Simulation summary

## W substituting for Al at the Σ9 (221)[1-10] symmetric tilt grain boundary in CsCl-type NiAl, 1.35 solute atoms per nm²
PBEsol results
remark: not checked against measurements; a lower structure may exist
segregation energy from the same sort of site in bulk NiAl (negative if bound) (most stable site): -0.70 eV